Calculated properties

HF-assisted hydrolysis of the Si–O bond in the SiO2 cluster model SiF3-OSiH3 in aqueous solution (3 added explicit waters, c(etchant) = 1 mol/L, along the associative path) was studied in r²SCAN-D4/SMD//B3LYP-D4 (remark: this method missed its lab check; the change with temperature is unreliable; another of the molecules may react from a side branch more easily), where its common logarithm of the transition-state theory (TST) rate per bond per second in 1 molar etchant at 80 °C equals 6.1. the H3PO4-aided breaking of the Si-H bond of SiF3-H by H2O under aqueous conditions (3 added explicit waters, c(etchant) = 1 mol/L, along the associative path) was studied in r²SCAN-D4/SMD//B3LYP-D4 (remark: this method missed its lab check; the change with temperature is unreliable), where its common logarithm of the transition-state theory (TST) rate per bond per second in 1 molar etchant at 80 °C equals 3.4 and its common logarithm of the transition-state theory (TST) rate per bond per second in 1 molar etchant at 160 °C equals 3.7. the aqueous-phase reaction Si(OH)3-Si(GeH3)3 + OH⁻ (Si–Si cleavage, SiGe cluster model) (3 added explicit waters, c(etchant) = 1 mol/L, along the associative path) was studied in LC-ωPBE-D3(BJ)/SMD//B3LYP-D4 (remark: this method missed its lab check; the change with temperature is unreliable), where its common logarithm of the transition-state theory (TST) rate per bond per second in 1 molar etchant at 80 °C equals 4.5. Within LC-ωPBE-D3(BJ)/SMD//B3LYP-D4, the aqueous cleavage of the Hf-N bond of Hf(NH2)3-NHHf(NH2)3 (a cluster model of a nitrogen-rich nitride of Hf) by OH⁻ (extra explicit H2O: 3, etchant: 1 mol/L, reaction type: hydrolysis) (remark: this method missed its lab check; the change with temperature is unreliable; the metal has fewer neighbors than in many solids, so may react far more easily than its film; the metal may hold too few waters; ωB97M-V's barriers on metals are below measured ones; forms with a further bridge, which can be much lower, were left out) is found to have a common logarithm of the transition-state theory (TST) rate per bond per second in 1 molar etchant at 80 °C of 4.5. Within LC-ωPBE-D3(BJ)/SMD//B3LYP-D4, aqueous-phase Si–F hydrolysis of Si(OH)3-F by H2O (1 additional explicit water molecule(s), neat water, associative pathway) (remark: this method missed its lab check; the change with temperature is unreliable) is found to have a base-10 logarithm of the per-bond Eyring rate (s⁻¹) in neat water at 80 °C of -2.8 and a base-10 logarithm of the per-bond Eyring rate (s⁻¹) in neat water at 160 °C of -1.4. Si–Si bond oxidation in SiH2(SiH3)-SiH3 (Si cluster model) by aqueous HO2⁻ (6 extra explicit H2O, [etchant] = 1 M, multistep oxidation pathway) was studied in LC-ωPBE-D3(BJ)/SMD//B3LYP-D4 (remark: this method missed its lab check; the change with temperature is unreliable), where its common logarithm of the transition-state theory (TST) rate per bond per second in 1 molar etchant at 80 °C equals -1.3. H3O⁺-assisted cleavage of the Si–O bond by H3PO4 in water for the Si(OH)2F-OSi(OH)3 cluster model of SiO2 (associative reaction path, 1 M etchant as a preformed complex, 3 added explicit waters) was studied in r²SCAN-D4/SMD//B3LYP-D4 (remark: this method missed its lab check; the change with temperature is unreliable), where its log10 of the pseudo-first-order Eyring rate constant per bond in s⁻¹ at 80 °C and 1 mol/L preassociated etchant equals 2.8 and its log10 of the pseudo-first-order Eyring rate constant per bond in s⁻¹ at 160 °C and 1 mol/L preassociated etchant equals 2.3. Within ωB97M-V/C-PCM//B3LYP-D4, H3O⁺-assisted cleavage of the Si–Ge bond by HF in water for the SiH(GeH3)2-GeH3 cluster model of SiGe (3 extra explicit H2O, [preassociated etchant] = 1 M, direct route, no adduct) (remark: this method missed its lab check; the change with temperature is unreliable; a lower path may exist; ωB97M-V's barriers for Ge and SiGe are far above those from measured etch rates) is found to have a log10 of the pseudo-first-order Eyring rate constant per bond in s⁻¹ at 80 °C and 1 mol/L preassociated etchant of -13.5. Within r²SCAN-D4/SMD//B3LYP-D4, NH3-assisted hydrolysis of the Sn–O bond in the SnO2 cluster model Sn(OH)3-OSn(OH)3 in aqueous solution (extra explicit H2O: 3, etchant: 1 mol/L, reaction type: hydrolysis) (remark: this method missed its lab check; the change with temperature is unreliable; the metal has fewer neighbors than in many solids, so may react far more easily than its film; the metal may hold too few waters; ωB97M-V's barriers on metals are below measured ones; forms with a further bridge, which can be much lower, were left out) is found to have a common logarithm of the transition-state theory (TST) rate per bond per second in 1 molar etchant at 80 °C of 5.7. Within PBE0-D3(BJ)/SMD//B3LYP-D4, aqueous cleavage of the Si-O bond in Si(OH)3-OH by H2O with help from HF (3 added explicit waters, c(etchant) = 1 mol/L, along the associative path) (remark: this method missed its lab check; the change with temperature is unreliable) is found to have a common logarithm of the transition-state theory (TST) rate per bond per second in 1 molar etchant at 80 °C of -0.5. Within ωB97M-V/C-PCM//B3LYP-D4, the aqueous cleavage of the Ta-O bond of TaO(OH)2-OTaO(OH)2 (a cluster model of Ta2O5) by two HF (3 further explicit waters, etchant at 1 mol/L, its parts already together, a path on which the metal first binds the new group) (remark: this method missed its lab check; the change with temperature is unreliable; rough, as its top isn't a saddle; the metal has fewer neighbors than in many solids, so may react far more easily than its film; the metal may hold too few waters; ωB97M-V's barriers on metals are below measured ones; forms with a further bridge, which can be much lower, were left out) is found to have a log10 of the pseudo-first-order Eyring rate constant per bond in s⁻¹ at 80 °C and 1 mol/L preassociated etchant of -0.8. Within r²SCAN-D4/SMD//B3LYP-D4, HF-assisted hydrolysis of the Si–O bond in the SiO2 cluster model Si(OSiH3)3-OH in aqueous solution (3 added explicit waters, c(etchant) = 1 mol/L, along the associative path) (remark: this method missed its lab check; the change with temperature is unreliable) is found to have a common logarithm of the transition-state theory (TST) rate per bond per second in 1 molar etchant at 80 °C of 0.5.